Simulation summary

[PET-OMat-S (machine-learned potential)] tetragonal Pd6AgBi (P4/mmm, tetragonal): Hill shear modulus = 31.49 GPa, E_Hill = 87.54 GPa, stiffness matrix element C11 = 194.8 GPa, stiffness matrix element C12 = 83.34 GPa, stiffness matrix element C13 = 120.3 GPa, stiffness matrix element C33 = 156.5 GPa
[MACE-MPA-0 (machine-learned potential)] NiPd2Si4 (C2/m): Hill shear modulus = 39.73 GPa, E_Hill = 108.3 GPa, largest normal-mode wavenumber at the simulation cell's Brillouin-zone center = 395.6 cm^-1, ΔE_mix vs. C2/m Pd3Si4 and C2/m Ni3Si4 = 6.061 meV/atom, isotropic Poisson ratio (VRH) = 0.363, longitudinal sound velocity v_l (polycrystalline) = 5.481 km s⁻¹
[MACE-MPA-0 (machine-learned potential)] Y2HfRh2 (P4/mbm): Hill shear modulus = 32.02 GPa, E_Hill = 86.88 GPa, stiffness matrix element C11 = 137.9 GPa, stiffness matrix element C12 = 89.90 GPa, stiffness matrix element C13 = 84.18 GPa, stiffness matrix element C33 = 121.6 GPa
[PET-MAD-S 1.6 (machine-learned potential)] triclinic Ti2TaMoC3 (P-1, triclinic): Hill shear modulus = 111.3 GPa, E_Hill = 280.0 GPa, largest normal-mode wavenumber at the simulation cell's Brillouin-zone center = 673.4 cm^-1, ΔE_mix vs. C2/m Ti2Ta2C3 and C2/m Ti2Mo2C3 = 3.360 meV/atom, isotropic Poisson ratio (VRH) = 0.258, longitudinal sound velocity v_l (polycrystalline) = 6.447 km s⁻¹
[PET-OMAD-S (machine-learned potential)] monoclinic RbSiH3 (P21/m, monoclinic): Hill shear modulus = 7.32 GPa, E_Hill = 18.06 GPa, isotropic Poisson ratio (VRH) = 0.234, longitudinal sound velocity v_l (polycrystalline) = 3.039 km s⁻¹, transverse acoustic velocity v_T in polycrystalline form = 1.791 km s⁻¹, Debye temperature derived from elastic moduli = 229.9 K
[PET-MAD-S 1.6 (machine-learned potential)] tetragonal Nb3Cu2 (I4/mmm, tetragonal): Hill shear modulus = 43.44 GPa, E_Hill = 118.7 GPa, stiffness matrix element C11 = 185.7 GPa, stiffness matrix element C12 = 150.7 GPa, stiffness matrix element C13 = 105.3 GPa, stiffness matrix element C33 = 236.8 GPa
[GGA-PBEsol] wolframite-type GaNbO4: Hill shear modulus = 78.88 GPa, E_Hill = 209.7 GPa, largest normal-mode wavenumber at the simulation cell's Brillouin-zone center = 807.9 cm^-1, isotropic Poisson ratio (VRH) = 0.329, longitudinal sound velocity v_l (polycrystalline) = 7.230 km s⁻¹, transverse acoustic velocity v_T in polycrystalline form = 3.651 km s⁻¹
[GGA-PBEsol] cubic MgScZrIr (F-43m, cubic): Hill shear modulus = 46.60 GPa, E_Hill = 124.4 GPa, stiffness matrix element C11 = 177.6 GPa, stiffness matrix element C12 = 99.62 GPa, stiffness matrix element C44 = 52.47 GPa, isotropic Poisson ratio (VRH) = 0.335
[SevenNet-l3i5 (machine-learned potential)] triclinic Na2AgAuPb2Se4 (P-1, triclinic): Hill shear modulus = 7.57 GPa, E_Hill = 19.90 GPa, largest normal-mode wavenumber at the simulation cell's Brillouin-zone center = 248.1 cm^-1, ΔE_mix vs. P2/c NaAuPbSe2 and P2/c NaAgPbSe2 = -2.261 meV/atom, isotropic Poisson ratio (VRH) = 0.314, longitudinal sound velocity v_l (polycrystalline) = 2.110 km s⁻¹
[MACE-MPA-0 (machine-learned potential)] IrRuO4 (P21/c): Hill shear modulus = 118.6 GPa, E_Hill = 310.5 GPa, largest normal-mode wavenumber at the simulation cell's Brillouin-zone center = 563.8 cm^-1, ΔE_mix vs. Pa-3 RuO2 and Pa-3 IrO2 = -1.754 meV/atom, isotropic Poisson ratio (VRH) = 0.309, longitudinal sound velocity v_l (polycrystalline) = 6.619 km s⁻¹
[SevenNet-0 (machine-learned potential)] tetragonal Nb6MoRu (I4/mmm, tetragonal): Hill shear modulus = 16.50 GPa, E_Hill = 48.26 GPa, stiffness matrix element C11 = 244.7 GPa, stiffness matrix element C12 = 211.3 GPa, stiffness matrix element C13 = 192.2 GPa, stiffness matrix element C33 = 245.1 GPa
[PET-OMAD-S (machine-learned potential)] monoclinic Ag7AuGe2Sb (Cm, monoclinic): Hill shear modulus = 19.05 GPa, E_Hill = 53.65 GPa, largest normal-mode wavenumber at the simulation cell's Brillouin-zone center = 145.8 cm^-1, isotropic Poisson ratio (VRH) = 0.408, longitudinal sound velocity v_l (polycrystalline) = 3.423 km s⁻¹, transverse acoustic velocity v_T in polycrystalline form = 1.348 km s⁻¹
[PET-MAD-S 1.6 (machine-learned potential)] rhombohedral Nb3V8Ru (R3m, rhombohedral): Hill shear modulus = 51.72 GPa, E_Hill = 139.8 GPa, stiffness matrix element C11 = 224.7 GPa, stiffness matrix element C12 = 118.2 GPa, stiffness matrix element C13 = 126.5 GPa, stiffness matrix element C33 = 218.2 GPa
[MACE-MPA-0+D3(BJ) (machine-learned potential)] monoclinic ordered CaBiO2I0.25Br0.75 (Cm, monoclinic): Hill shear modulus = 16.90 GPa, E_Hill = 45.67 GPa, largest normal-mode wavenumber at the simulation cell's Brillouin-zone center = 556.4 cm^-1, ΔE_mix vs. Cmcm CaBiO2I and Cmcm CaBiO2Br = 4.430 meV/atom, isotropic Poisson ratio (VRH) = 0.352, longitudinal sound velocity v_l (polycrystalline) = 3.488 km s⁻¹
[rigid-ion Morse (force field)] orthorhombic perovskite ZnGeO3: Hill shear modulus = 121.9 GPa, E_Hill = 307.2 GPa, isotropic Poisson ratio (VRH) = 0.261, longitudinal sound velocity v_l (polycrystalline) = 7.518 km s⁻¹, transverse acoustic velocity v_T in polycrystalline form = 4.278 km s⁻¹, Debye temperature derived from elastic moduli = 673.8 K
[MACE-MPA-0 (machine-learned potential)] tetragonal CoPd4Al5 (P4/mmm, tetragonal): Hill shear modulus = 52.29 GPa, E_Hill = 141.4 GPa, stiffness matrix element C11 = 203.6 GPa, stiffness matrix element C12 = 131.0 GPa, stiffness matrix element C13 = 146.4 GPa, stiffness matrix element C33 = 184.4 GPa
[SevenNet-0 (machine-learned potential)] orthorhombic Co5Ag3 (Imm2, orthorhombic): Hill shear modulus = 25.67 GPa, E_Hill = 72.63 GPa, isotropic Poisson ratio (VRH) = 0.415, longitudinal sound velocity v_l (polycrystalline) = 4.334 km s⁻¹, transverse acoustic velocity v_T in polycrystalline form = 1.653 km s⁻¹, Debye temperature derived from elastic moduli = 233.5 K
[PET-OMAD-S (machine-learned potential)] hexagonal Ti4BiN2S (P-6m2, hexagonal): Hill shear modulus = 59.56 GPa, E_Hill = 157.2 GPa, stiffness matrix element C11 = 254.8 GPa, stiffness matrix element C12 = 102.5 GPa, stiffness matrix element C13 = 99.81 GPa, stiffness matrix element C33 = 199.7 GPa
[PET-OMat-S (machine-learned potential)] orthorhombic LaUW2B8 (Amm2, orthorhombic): Hill shear modulus = 175.1 GPa, E_Hill = 415.0 GPa, largest normal-mode wavenumber at the simulation cell's Brillouin-zone center = 899.8 cm^-1, ΔE_mix vs. Cmmm UWB4 and Cmmm LaWB4 = 25.61 meV/atom, isotropic Poisson ratio (VRH) = 0.185, longitudinal sound velocity v_l (polycrystalline) = 6.585 km s⁻¹
[PET-OMat-S (machine-learned potential)] YScAgCu (P4mm): Hill shear modulus = 28.56 GPa, E_Hill = 75.77 GPa, stiffness matrix element C11 = 97.94 GPa, stiffness matrix element C12 = 58.72 GPa, stiffness matrix element C13 = 58.30 GPa, stiffness matrix element C33 = 110.0 GPa
[SevenNet-0 (machine-learned potential)] monoclinic V2SnPtS7Te (Cm, monoclinic): Hill shear modulus = 15.13 GPa, E_Hill = 39.97 GPa, largest normal-mode wavenumber at the simulation cell's Brillouin-zone center = 338.8 cm^-1, ΔE_mix vs. R3m Sn3PtS7Te and R3m V3PtS7Te = -4.563 meV/atom, isotropic Poisson ratio (VRH) = 0.321, longitudinal sound velocity v_l (polycrystalline) = 3.385 km s⁻¹
[PET-OMat-S (machine-learned potential)] rhombohedral V5Co8 (R-3m, rhombohedral): Hill shear modulus = 96.48 GPa, E_Hill = 248.6 GPa, stiffness matrix element C11 = 349.2 GPa, stiffness matrix element C12 = 129.2 GPa, stiffness matrix element C13 = 116.0 GPa, stiffness matrix element C33 = 339.3 GPa
[GGA-PBEsol] monoclinic K2CaBr4 (C2/m, monoclinic): Hill shear modulus = 8.24 GPa, E_Hill = 20.75 GPa, isotropic Poisson ratio (VRH) = 0.259, longitudinal sound velocity v_l (polycrystalline) = 2.829 km s⁻¹, transverse acoustic velocity v_T in polycrystalline form = 1.613 km s⁻¹
[PET-OMat-S (machine-learned potential)] rhombohedral Fe6MnCo2 (R-3, rhombohedral): Hill shear modulus = 85.69 GPa, E_Hill = 216.1 GPa, largest normal-mode wavenumber at the simulation cell's Brillouin-zone center = 292.2 cm^-1, ΔE_mix vs. P-3m1 Fe2Co and P-3m1 Fe2Mn = 2.200 meV/atom, isotropic Poisson ratio (VRH) = 0.261, longitudinal sound velocity v_l (polycrystalline) = 5.689 km s⁻¹